Calculated properties

Calculations on VZr2HfN4 (space group #5) (ferromagnetic configuration) with OFR2 yield a density of states within about 0.4 eV of the Fermi energy of 0.375 states/eV per atom, a DOS spin polarization near EF of 19.57 % and a highest spin moment of any atom of 1.878 Bohr magnetons.
With DFT-PBEsol, we obtain for Al8N2P4SbAs (space group #42) (+3% axial strain in the [001] direction) a density of states within about 0.4 eV of the Fermi energy of 0.084 states/eV per atom, an E_strain of 3.309 meV atom⁻¹ and a σ_uniaxial (tensile > 0) of 1.923 GPa.
Calculations on Co6HfZr2Si6 (space group C2/m) (+5.4% shear strain between [010] and [001]) with DFT-r2SCAN yield a density of states within about 0.4 eV of the Fermi energy of 0.515 states/eV per atom, an E_strain of 17.83 meV atom⁻¹ and a shearing stress of 8.027 GPa.
Calculations on Ni2Y7TeSe (space group #44) (-0.5% axial strain in the [001] direction) with DFT-HSE06 (remark: doubtful: the average over energy may be far from the value at the Fermi level itself, and can even change the other way) yield a density of states within about 0.4 eV of the Fermi energy of 0.641 states/eV per atom.
With r2SCAN+D3(BJ), we obtain for PtVS3Se (space group #156) (spin-unpolarized) a density of states within about 0.4 eV of the Fermi energy of 0.438 states/eV per atom and an energy relative to the ferromagnetically initialized configuration of 244.1 meV per V atom.
Calculations on Co12Ti3Ta (space group #71) with DFT-PBEsol yield a density of states within about 0.4 eV of the Fermi energy of 1.282 states/eV per atom, a DOS spin polarization near EF of -40.27 % and a highest spin moment of any atom of 1.212 Bohr magnetons.
With TASK, we obtain for PbPtSr (space group #198) (+3% isotropic strain within the (001) plane) a density of states within about 0.4 eV of the Fermi energy of 0.411 states/eV per atom.
With rev-vdW-DF2, we obtain for TiRuAl (space group Amm2) (-3% uniaxial strain along [001]) a density of states within about 0.4 eV of the Fermi energy of 1.042 states/eV per atom, an E_strain of 8.671 meV atom⁻¹ and a σ_uniaxial (tensile > 0) of -5.887 GPa.
With rev-vdW-DF2, we obtain for ordered ZrPtSe3.5Te0.5 (space group #156) a density of states within about 0.4 eV of the Fermi energy of 0.288 states/eV per atom.
Calculations on Hf3TiBi2As2 (space group P3m1) with r2SCAN+SOC yield a density of states within about 0.4 eV of the Fermi energy of 0.343 states/eV per atom.
With rev-vdW-DF2, we obtain for Ta5S8 (space group C2/m) (at 6 GPa) a density of states within about 0.4 eV of the Fermi energy of 0.339 states/eV per atom.
With DFT-r2SCAN, we obtain for ZrTeSe (space group #1) (P1 ordering, 54% unlike pairs) a density of states within about 0.4 eV of the Fermi energy of 0.310 states/eV per atom.
Calculations on Ni2CrMn5Mo4 (space group #12) with DFT-r2SCAN yield a density of states within about 0.4 eV of the Fermi energy of 0.943 states/eV per atom, a Hill-averaged shear modulus GH of 136.5 GPa, a VRH-averaged elastic modulus E of 354.2 GPa, an isotropic Poisson ratio (VRH) of 0.298, a longitudinal sound velocity vl (polycrystalline) of 7.090 km s⁻¹ and a S-wave velocity of the polycrystalline material of 3.806 km s⁻¹.
With DFT-HSE06, we obtain for B7N3As2Sb2 (space group #160) a density of states within about 0.4 eV of the Fermi energy of 0.064 states/eV per atom.
Calculations on ordered Zr0.75Ti0.25Sb (space group #187) (P-6m2 ordering, 50% unlike pairs) with mBEEF yield a density of states within about 0.4 eV of the Fermi energy of 0.559 states/eV per atom.
Calculations on CrTa11 (space group #65) (+2.4% biaxial strain parallel to (001), zero out-of-plane strain) with DFT-r2SCAN yield a density of states within about 0.4 eV of the Fermi energy of 1.253 states/eV per atom and a ⟨σ∥⟩ (tension positive) of 9.509 GPa.